First-principles data

## AlHCl adsorbate on NiAl(100), Al-terminated
RPBE//rev-vdW-DF2 results
remark: the same calculation in rev-vdW-DF2 missed its lab check
formation energy (against Al(s) and HCl(g)): -2.19 eV

## interstitial H near the interface of Al2O3 on cation-terminated In0.5Ga0.5As(001), 0.1 Å into the amorphous Al2O3 from interface 1, the upper cation-terminated (001) face of In0.5Ga0.5As against Al2O3, bonded to 1 O at charge +1, bonded to 1 O at charge -1, Fermi level at the VBM of In0.5Ga0.5As, against H2 molecules
r2SCAN meta-GGA results
remark: one site in one model; the H stays a proton, with its electrons on the stack's own atoms; not checked against measurements
formation energy (charge 0): 0.61 eV
formation energy (charge -1): 1.24 eV

## a Ga vacancy near the interface of Si3N4 on the polar faces of Al0.25Ga0.75N, 5.8 Å into the Al0.25Ga0.75N from interface 1, the metal face, (0001), of Al0.25Ga0.75N against Si3N4, at a site bonded to 4 N, Fermi level at the VBM of Al0.25Ga0.75N, against α-Ga
HISS results
remark: one site in one model; the defect moves or rebonds away from this site; a hybrid's energy for a metal is a doubtful reference; not checked against measurements
formation energy (charge +4): 3.69 eV
formation energy (charge +3): 4.13 eV
formation energy (charge +2): 5.57 eV
formation energy (charge +1): 7.16 eV

## CHCHCCHCHCHCO adsorbed on Rh(100)
RPBE//rev-vdW-DF2 results
remark: the same calculation in rev-vdW-DF2 missed its lab check
formation energy (against CH4(g), H2O(g) and H2(g)): 8.71 eV

## cyclo-C(CC)CCHCHCH adsorbed on the Al/Ru-terminated RuAl(110) surface
r2SCAN+rVV10//rev-vdW-DF2 results
remark: the same calculation in rev-vdW-DF2 missed its lab check; the slab's lower magnetic state isn't used
formation energy (against CH4(g) and H2(g)): 8.76 eV

## Ni(CO)3 adsorbed on Si-terminated NiSi2(111) precovered with 15.6 Si per nm², 1.15 nm² cell
RPBE//rev-vdW-DF2 results
remark: the same calculation in rev-vdW-DF2 missed its lab check on clean surfaces
formation energy (against Ni(s), CH4(g), H2O(g) and H2(g)): 5.94 eV

## Ni(acac) adsorbed on Al-terminated Ni2Al3(10-11), acac: acetylacetonate
r2SCAN+rVV10//rev-vdW-DF2 results
remark: the same calculation in rev-vdW-DF2 missed its lab check
formation energy (against Ni(s), CH4(g), H2O(g) and H2(g)): 2.69 eV

## F-for-O substitution in amorphous Ga-Zn oxide with 2 Ga to every 1 Zn, O site, d(O–Ga) = 1.82, 1.95 Å and d(O–Zn) = 1.98 Å in the pristine structure, EF = E_CBM, chemical potentials from ½F₂ and ½O₂
HISS results
remark: a learned potential made the glass; not checked against measurements; one site in one model; includes a lasting rearrangement of the glass
formation energy (charge -1): -0.06 eV

## F-for-O substitution in amorphous In-Zn oxide with 2 In to every 1 Zn, O site originally coordinated by two Zn (1.89, 1.98 Å) and two In (2.15, 2.18 Å), Fermi level at the CBM, relative to ½F₂ and ½O₂
r2SCAN meta-GGA results
remark: a learned potential made the glass; not checked against measurements; one site in one model; includes a lasting rearrangement of the glass
formation energy (charge +1): -1.90 eV

## cyclo[CH(SiI)CHCHCHCH] adsorbed on Co/Si-terminated CoSi2(110)
optB88-vdW//rev-vdW-DF2 results
remark: the same calculation in rev-vdW-DF2 missed its lab check
formation energy (against HI(g), SiH4(g), CH4(g) and H2(g)): 3.59 eV

## SiH₂Cl* on Si-terminated RhSi(011) (MnP prototype, b < a < c) at a preadsorbed Si coverage of 12.6 nm⁻², lateral cell area: 1.58 nm²
rev-vdW-DF2 results
remark: this method missed its lab check on clean surfaces; the search may have missed a lower arrangement of the layer
formation energy (against SiH4(g), HCl(g) and H2(g)): -1.51 eV

## near-interface V_O, SiO₂ on the polar faces of Al₀.₂₅Ga₀.₇₅N, 1.8 Å into the amorphous SiO2 from interface 2, the N face, (000-1), of Al0.25Ga0.75N against SiO2, at a site bonded to 1 Ga + 1 Si, Fermi level at the VBM of Al0.25Ga0.75N, against O2 molecules
r2SCAN meta-GGA results
remark: one site in one model; the defect moves or rebonds away from this site; not converged with the cell's size; not checked against measurements
formation energy (charge +2): 0.86 eV
formation energy (charge +1): 3.26 eV

## silicon vacancy (V_Si) near the interface of SiO₂ with (001)-oriented Si₀.₇₅Ge₀.₂₅ coherently strained to silicon, d = 3.5 Å from interface 1 into Si₀.₇₅Ge₀.₂₅, Ge_1Si_3 coordination, Fermi level at the Si₀.₇₅Ge₀.₂₅ valence-band maximum, Si reference
r2SCAN meta-GGA results
remark: one site in one model; the defect moves or rebonds away from this site; not checked against measurements
formation energy (charge +2): 4.32 eV

## NH2 adsorbed on Ru(0001) precovered with 6.9 Cl per nm², 1.02 nm² cell
RPBE//rev-vdW-DF2 results
remark: the same calculation in rev-vdW-DF2 missed its lab check on clean surfaces
formation energy (against NH3(g) and H2(g)): 0.52 eV
change in adsorption energy from the clean surface (positive if weaker): 0.70 eV

## hydrogen interstitial (H_i) in amorphous In-La oxide with In:La = 5:1, mean across 3 OH sites, each with 2 In and 1 La next to its O, Fermi level at the bottom of the conduction band, with respect to ½H₂
HSE06 hybrid DFT results
remark: a learned potential made the glass; not checked against measurements
formation energy (charge +1): -0.73 eV

## Al(dmap)Cl adsorbed on Al/Cu-terminated θ-CuAl2(101), dmap: 1-dimethylamino-2-propoxide
RPBE//rev-vdW-DF2 results
remark: the same calculation in rev-vdW-DF2 missed its lab check
formation energy (against Al(s), CH4(g), H2O(g), NH3(g), HCl(g) and H2(g)): 2.86 eV

## OH adsorbed on Ir(211) precovered with 9.1 O per nm², 1.09 nm² cell
optB88-vdW//rev-vdW-DF2 results
remark: the same calculation in rev-vdW-DF2 missed its lab check on clean surfaces; the layer rearranges into a higher form than its reference, and a lower one may exist; the layer has a lower arrangement that the search missed; the search may have missed a lower arrangement of the layer
formation energy (against H2O(g) and H2(g)): 0.11 eV
change in adsorption energy from the clean surface (positive if weaker): 0.82 eV

## fluorine interstitial defect in amorphous In-Ga-Zn oxide of metal composition In:Ga:Zn = 2:1:1, site where it relaxes to a fluoride ion in charge state -1, F coordinated to two In atoms at 2.22 and 2.23 Å, EF at the CBM, relative to ½F₂
HISS results
remark: a learned potential made the glass; not checked against measurements; one site in one model
formation energy (charge -1): -3.77 eV

## COH adsorbed on the Al/Cu-terminated (001) surface of η2-CuAl, indexed with b < c < a
RPBE//rev-vdW-DF2 results
remark: the same calculation in rev-vdW-DF2 missed its lab check
formation energy (against CH4(g), H2O(g) and H2(g)): 3.26 eV

## fluorine interstitial (F_i) in amorphous In-Ga oxide with In:Ga = 1:5, site where it relaxes to a fluoride ion in charge state -1, F coordinated to two Ga atoms at 2.08 and 2.09 Å, EF at the CBM, relative to ½F₂
HSE06 hybrid DFT results
remark: a learned potential made the glass; not checked against measurements; one site in one model; includes a lasting rearrangement of the glass
formation energy (charge -1): -3.42 eV

## substitutional aluminum (Al_Ga) near the interface in an amorphous Al₂O₃-on-InGaZnO₄ stack, both layers amorphous, 0.3 Å into the amorphous InGaZnO4 from interface 2, at a site bonded to 5 O, Fermi level at the VBM of amorphous InGaZnO4, against fcc Al and α-Ga
HISS results
remark: one site in one model; not converged with the cell's size; a hybrid's energy for a metal is a doubtful reference; not checked against measurements
formation energy (charge +2): -7.05 eV

## interstitial C near the interface of Si4O5N2 on Si(001), 0.7 Å into the Si from interface 2, bonded to 1 H + 3 Si at charge +2, bonded to 3 Si at charge -2, Fermi level at the VBM of Si, against graphite
HSE06 hybrid DFT results
remark: one site in one model; not checked against measurements
formation energy (charge 0): 2.18 eV

## CH₂CHC/Ti₅Si₃(0001) with mixed Si/Ti termination
r2SCAN+rVV10//rev-vdW-DF2 results
remark: the same calculation in rev-vdW-DF2 missed its lab check; run without spin, with rev-vdW-DF2's change with spin added; the program warned about an electronic state
formation energy (against CH4(g) and H2(g)): 2.37 eV

## OH adsorbed on Ni-terminated δ-Ni2Si(100) (axes b < a < c) precovered with 15.3 Si per nm², 1.05 nm² cell
RPBE//rev-vdW-DF2 results
remark: the same calculation in rev-vdW-DF2 missed its lab check on clean surfaces
formation energy (against H2O(g) and H2(g)): -0.79 eV
change in adsorption energy from the clean surface (positive if weaker): -0.53 eV

## O_i in the interfacial region of SiO₂ on Si(001), 2.8 Å into the Si from interface 1, bonded to 2 Si at charge 0, Fermi level at the VBM of Si, against O2 molecules
r2SCAN meta-GGA results
remark: one site in one model; not checked against measurements
formation energy (charge 0): -3.13 eV

## NH₂(ads) on CH₂CHCHCH₂-precovered Mo(110) with a CH₂CHCHCH₂ areal density of 1.8 × 10^14 cm⁻², lateral cell area: 1.12 nm²
RPBE//rev-vdW-DF2 results
remark: the same calculation in rev-vdW-DF2 missed its lab check on clean surfaces; the layer has a lower arrangement that the search missed
formation energy (against NH3(g) and H2(g)): -0.66 eV
change in adsorption energy from the clean surface (positive if weaker): 0.07 eV

## interstitial H near the interface of ZrO2/SiO2 on Si(001), 0.7 Å into the amorphous SiO2 from interface 2, the first interface of SiO2 with ZrO2, bonded to 1 O at charge +1, bonded to 1 Zr at charge -1, Fermi level at the VBM of Si, against H2 molecules
HSE06 hybrid DFT results
remark: one site in one model; the H stays a proton, with its electrons on the stack's own atoms; not checked against measurements
formation energy (charge 0): 2.11 eV

## oxygen vacancy near the interface between Al₂O₃ and In-terminated InP(001), 3.5 Å into the amorphous Al2O3 from interface 1, the upper cation-terminated (001) face of InP against Al2O3, at a site bonded to 3 Al, Fermi level at the VBM of InP, against O2 molecules
r2SCAN meta-GGA results
remark: one site in one model; includes a wider rearrangement of the stack; a lower structure may be missing; not checked against measurements
formation energy (charge +2): 4.24 eV

## N on O's site in amorphous In-Zn oxide (In:Zn = 1:2), at an O site originally bonded to Zn at 1.94 Å, In at 2.17 Å, In at 2.17 Å, Zn at 2.32 Å, Fermi level at the conduction band minimum, against ½N2 and ½O2
HISS results
remark: a learned potential made the glass; not checked against measurements, and a related check on crystals missed; one site in one model; includes a lasting rearrangement of the glass
formation energy (charge +1): 6.44 eV
formation energy (charge -1): 4.31 eV

## SiHI2 adsorbed on Co/Si-terminated CoSi(100) precovered with 3.4 CH2CHCH2 per nm², 1.17 nm² cell
r2SCAN+rVV10//rev-vdW-DF2 results
remark: the same calculation in rev-vdW-DF2 missed its lab check on clean surfaces; the layer rearranges into a higher form than its reference, and a lower one may exist; the slab's lower magnetic state isn't used
formation energy (against HI(g), SiH4(g) and H2(g)): -2.97 eV
change in adsorption energy from the clean surface (positive if weaker): 1.16 eV

## F-for-O substitution in amorphous In-Ga oxide with 1 In to every 2 Ga, O site, d(Ga–O) = 1.87, 1.88, 2.04 Å in the defect-free cell, EF = E_CBM, chemical potentials from ½F₂ and ½O₂
HSE06 (relaxed in HSE06) results
remark: a learned potential made the glass; not checked against measurements; one site in one model; includes a lasting rearrangement of the glass
formation energy (charge +1): -0.14 eV

## atomic H adsorbed on Al-terminated γ-TiAl(110) precovered with 3.7 CH3CH(CH3)O per nm², lateral cell area: 1.37 nm²
rev-vdW-DF2 results
remark: this method missed its lab check on clean surfaces; the search may have missed a lower arrangement of the layer
formation energy (against H2(g)): -0.74 eV
change in adsorption energy from the clean surface (positive if weaker): -0.17 eV